First-principles data

| formula | symmetry | case | method | density of electronic states g(E) within roughly 0.4 eV on either side of the Fermi level [states/eV per atom] |
|---|---|---|---|---|
| SrAu3Ag2 | P6/mmm, No. 191 | neutral vacancy on the Au sublattice, 36-atom cell | GGA-PBEsol | 0.361 |